formula & symmetry & method & result \\
\hline
HfZr2C2 & R-3m & DFT-PBEsol & elastic stiffness constant C33 266.2 GPa; elastic stiffness constant C44 49.86 GPa; free-carrier plasma energy averaged over all directions 3.073 eV; Drude plasma frequency for light polarized in the basal plane 3.450 eV; Drude plasma energy ħω_p along the c axis 2.130 eV; product of resistivity and electron mean free path, averaged over directions 21.59 10⁻¹⁶ Ω m² \\
SrAg2GaGe & I4mm & hybrid DFT (HSE06) & elastic stiffness constant C33 97.97 GPa; elastic stiffness constant C44 32.81 GPa; Poisson's ratio (Hill) 0.291; longitudinal sound speed in the polycrystalline material 3.839 km s⁻¹; transverse acoustic velocity v_T in polycrystalline form 2.083 km s⁻¹; Debye temperature from elastic constants 247.0 K \\
η-Ti3N2 & - & hybrid DFT (HSE06) & elastic stiffness constant C33 483.1 GPa; elastic stiffness constant C44 137.9 GPa; Poisson's ratio (Hill) 0.223; longitudinal sound speed in the polycrystalline material 9.327 km s⁻¹; transverse acoustic velocity v_T in polycrystalline form 5.571 km s⁻¹; Debye temperature from elastic constants 826.5 K \\
NaScIn2Cl6 & R3 & hybrid DFT (HSE06) & elastic stiffness constant C33 16.69 GPa; elastic stiffness constant C44 7.76 GPa; Poisson's ratio (Hill) 0.335; longitudinal sound speed in the polycrystalline material 2.819 km s⁻¹; transverse acoustic velocity v_T in polycrystalline form 1.406 km s⁻¹; Debye temperature from elastic constants 154.1 K \\
HgZn4Te4S & I-4 & DFT (r2SCAN) & elastic stiffness constant C33 72.50 GPa; elastic stiffness constant C44 32.33 GPa; maximum phonon frequency at Γ (simulation cell) 276.8 cm⁻¹; ΔE_mix vs. I-4 HgZn4S5 and I-4 HgZn4Te5 15.35 meV atom⁻¹; Poisson's ratio (Hill) 0.299; longitudinal sound speed in the polycrystalline material 3.727 km s⁻¹ \\
rhombohedral Mo2VTa2 & R-3m & DFT-PBEsol & elastic stiffness constant C33 299.8 GPa; elastic stiffness constant C44 93.11 GPa; Poisson's ratio (Hill) 0.355; longitudinal sound speed in the polycrystalline material 5.077 km s⁻¹; transverse acoustic velocity v_T in polycrystalline form 2.407 km s⁻¹; Debye temperature from elastic constants 322.0 K \\
W2ZrTiN4 & P3m1 & DFT-PBEsol & elastic stiffness constant C33 567.7 GPa; elastic stiffness constant C44 98.66 GPa; Poisson's ratio (Hill) 0.304; longitudinal sound speed in the polycrystalline material 6.718 km s⁻¹; transverse acoustic velocity v_T in polycrystalline form 3.567 km s⁻¹; Debye temperature from elastic constants 546.9 K \\
VIrGa & P-62m & DFT-PBEsol & elastic stiffness constant C33 405.5 GPa; elastic stiffness constant C44 83.65 GPa; Poisson's ratio (Hill) 0.312; longitudinal sound speed in the polycrystalline material 5.415 km s⁻¹; transverse acoustic velocity v_T in polycrystalline form 2.829 km s⁻¹; Debye temperature from elastic constants 393.1 K \\
tetragonal NiIrSi & P42/mmc & GAM & elastic stiffness constant C33 396.9 GPa; elastic stiffness constant C44 73.44 GPa; Poisson's ratio (Hill) 0.315; longitudinal sound speed in the polycrystalline material 5.399 km s⁻¹; transverse acoustic velocity v_T in polycrystalline form 2.808 km s⁻¹; Debye temperature from elastic constants 391.6 K \\
rhombohedral CdB2GeO6 & R-3 & DFT (r2SCAN) & elastic stiffness constant C33 185.0 GPa; elastic stiffness constant C44 51.83 GPa; Poisson's ratio (Hill) 0.300; longitudinal sound speed in the polycrystalline material 7.231 km s⁻¹; transverse acoustic velocity v_T in polycrystalline form 3.864 km s⁻¹; Debye temperature from elastic constants 601.6 K \\
trigonal Al2Ir2Ge & P-3m1 & HISS & elastic stiffness constant C33 343.6 GPa; elastic stiffness constant C44 97.96 GPa; Poisson's ratio (Hill) 0.312; longitudinal sound speed in the polycrystalline material 5.474 km s⁻¹; transverse acoustic velocity v_T in polycrystalline form 2.862 km s⁻¹; Debye temperature from elastic constants 383.9 K \\
LaTiNiAs2 & I-4m2 & DFT-PBEsol & elastic stiffness constant C33 118.4 GPa; elastic stiffness constant C44 42.48 GPa; free-carrier plasma energy averaged over all directions 2.541 eV; Drude plasma frequency for light polarized in the basal plane 2.625 eV; Drude plasma energy ħω_p along the c axis 2.363 eV; product of resistivity and electron mean free path, averaged over directions 17.17 10⁻¹⁶ Ω m² \\
Ti2SiC & P4/mmm & hybrid DFT (HSE06) & elastic stiffness constant C33 349.8 GPa; elastic stiffness constant C44 71.19 GPa; Poisson's ratio (Hill) 0.256; longitudinal sound speed in the polycrystalline material 8.377 km s⁻¹; transverse acoustic velocity v_T in polycrystalline form 4.795 km s⁻¹; Debye temperature from elastic constants 673.3 K \\
Zr2In & P63/mmc & GAM & elastic stiffness constant C33 214.3 GPa; elastic stiffness constant C44 51.61 GPa; Poisson's ratio (Hill) 0.253; longitudinal sound speed in the polycrystalline material 4.977 km s⁻¹; transverse acoustic velocity v_T in polycrystalline form 2.862 km s⁻¹; Debye temperature from elastic constants 333.4 K \\
trigonal ZrTi2Sr3O9 & P-3m1 & DFT-PBEsol & elastic stiffness constant C33 291.1 GPa; elastic stiffness constant C44 115.6 GPa; Poisson's ratio (Hill) 0.252; longitudinal sound speed in the polycrystalline material 7.747 km s⁻¹; transverse acoustic velocity v_T in polycrystalline form 4.462 km s⁻¹; Debye temperature from elastic constants 635.5 K \\
trigonal V3Nb3C2N4 & P3m1 & DFT-PBEsol & elastic stiffness constant C33 507.5 GPa; elastic stiffness constant C44 160.2 GPa; Poisson's ratio (Hill) 0.282; longitudinal sound speed in the polycrystalline material 8.419 km s⁻¹; transverse acoustic velocity v_T in polycrystalline form 4.636 km s⁻¹; Debye temperature from elastic constants 721.1 K \\
hexagonal InMoTiC & P63mc & DFT-PBEsol & elastic stiffness constant C33 290.0 GPa; elastic stiffness constant C44 109.6 GPa; Poisson's ratio (Hill) 0.233; longitudinal sound speed in the polycrystalline material 6.316 km s⁻¹; transverse acoustic velocity v_T in polycrystalline form 3.728 km s⁻¹; Debye temperature from elastic constants 506.3 K \\
Nb2VSi2 & P4/mbm & DFT-PBEsol & elastic stiffness constant C33 314.5 GPa; elastic stiffness constant C44 156.6 GPa; Poisson's ratio (Hill) 0.242; longitudinal sound speed in the polycrystalline material 7.543 km s⁻¹; transverse acoustic velocity v_T in polycrystalline form 4.401 km s⁻¹; Debye temperature from elastic constants 592.5 K \\
tetragonal Li2Au4YLa5 & I4mm & DFT-PBEsol & elastic stiffness constant C33 52.46 GPa; elastic stiffness constant C44 18.91 GPa; Poisson's ratio (Hill) 0.339; longitudinal sound speed in the polycrystalline material 2.854 km s⁻¹; transverse acoustic velocity v_T in polycrystalline form 1.409 km s⁻¹; Debye temperature from elastic constants 158.8 K \\
CuInBi & P63mc & hybrid DFT (HSE06) & elastic stiffness constant C33 64.95 GPa; elastic stiffness constant C44 22.99 GPa; Poisson's ratio (Hill) 0.356; longitudinal sound speed in the polycrystalline material 2.975 km s⁻¹; transverse acoustic velocity v_T in polycrystalline form 1.406 km s⁻¹; Debye temperature from elastic constants 163.2 K \\
Pb2CGe & P63mc & DFT-PBEsol & elastic stiffness constant C33 102.1 GPa; elastic stiffness constant C44 16.64 GPa; Poisson's ratio (Hill) 0.354; longitudinal sound speed in the polycrystalline material 3.103 km s⁻¹; transverse acoustic velocity v_T in polycrystalline form 1.474 km s⁻¹; Debye temperature from elastic constants 169.7 K \\
rhombohedral BiSnSe3 & R-3 & BEEF-vdW & elastic stiffness constant C33 9.64 GPa; elastic stiffness constant C44 2.77 GPa; Poisson's ratio (Hill) 0.264 \\
trigonal Co2TaP2 & P-3m1 & DFT-PBEsol & elastic stiffness constant C33 355.1 GPa; elastic stiffness constant C44 121.2 GPa; Poisson's ratio (Hill) 0.309; longitudinal sound speed in the polycrystalline material 6.250 km s⁻¹; transverse acoustic velocity v_T in polycrystalline form 3.283 km s⁻¹; Debye temperature from elastic constants 467.0 K \\
ZrTi2Se6 & P-3m1 & rVV10 & elastic stiffness constant C33 47.39 GPa; elastic stiffness constant C44 13.09 GPa; Poisson's ratio (Hill) 0.246 \\
trigonal Mo3TiS5Se3 & P3m1 & r2SCAN+rVV10 & elastic stiffness constant C33 51.23 GPa; elastic stiffness constant C44 16.42 GPa; Poisson's ratio (Hill) 0.207 \\
rhombohedral CuCa2O2Cl & R-3m & DFT-PBEsol & elastic stiffness constant C33 114.8 GPa; elastic stiffness constant C44 20.49 GPa; Poisson's ratio (Hill) 0.331; longitudinal sound speed in the polycrystalline material 5.508 km s⁻¹; transverse acoustic velocity v_T in polycrystalline form 2.767 km s⁻¹; Debye temperature from elastic constants 354.1 K \\
trigonal Be2MgAs2 & P-3m1 & DFT-PBEsol & elastic stiffness constant C33 158.0 GPa; elastic stiffness constant C44 30.09 GPa; Poisson's ratio (Hill) 0.254; longitudinal sound speed in the polycrystalline material 5.956 km s⁻¹; transverse acoustic velocity v_T in polycrystalline form 3.421 km s⁻¹; Debye temperature from elastic constants 451.4 K \\
CuAu-ordered copper aluminum disulfide & - & DFT (r2SCAN) & elastic stiffness constant C33 117.2 GPa; elastic stiffness constant C44 50.92 GPa; Poisson's ratio (Hill) 0.315; longitudinal sound speed in the polycrystalline material 6.348 km s⁻¹; transverse acoustic velocity v_T in polycrystalline form 3.297 km s⁻¹; Debye temperature from elastic constants 417.0 K \\
GaAl4N5 & I-4 & DFT-PBEsol & elastic stiffness constant C33 284.7 GPa; elastic stiffness constant C44 173.8 GPa; Poisson's ratio (Hill) 0.255; empirical Vickers hardness estimate 17.57 GPa; longitudinal sound speed in the polycrystalline material 9.578 km s⁻¹; transverse acoustic velocity v_T in polycrystalline form 5.489 km s⁻¹ \\
trigonal ScRb2CsP2O8 & P-3m1 & DFT-PBEsol & elastic stiffness constant C33 70.26 GPa; elastic stiffness constant C44 27.74 GPa; Poisson's ratio (Hill) 0.281; longitudinal sound speed in the polycrystalline material 5.186 km s⁻¹; transverse acoustic velocity v_T in polycrystalline form 2.864 km s⁻¹; Debye temperature from elastic constants 382.7 K \\
tetragonal Pd5ScAs & P4/mmm & DFT-PBEsol & elastic stiffness constant C33 251.3 GPa; elastic stiffness constant C44 73.94 GPa; Poisson's ratio (Hill) 0.326; longitudinal sound speed in the polycrystalline material 5.120 km s⁻¹; transverse acoustic velocity v_T in polycrystalline form 2.600 km s⁻¹; Debye temperature from elastic constants 346.8 K \\
Y3RuNi2 & P4/mmm & DFT-PBEsol & elastic stiffness constant C33 161.2 GPa; elastic stiffness constant C44 38.11 GPa; Poisson's ratio (Hill) 0.315; longitudinal sound speed in the polycrystalline material 4.711 km s⁻¹; transverse acoustic velocity v_T in polycrystalline form 2.450 km s⁻¹; Debye temperature from elastic constants 307.7 K \\